one H trapped in an O vacancy in amorphous InGaZnO4 / DD-PBE0 (remark: a learned potential made the glass; not checked against measurements; leaves out sites that trap nothing; some of its traps are shallow in r2SCAN, and may ionise in a larger cell) / standard deviation over sites of the transition level (+1/-1): 0.25 eV / standard deviation over sites of the transition level (+1/-1, after any downhill hop at each charge): 0.26 eV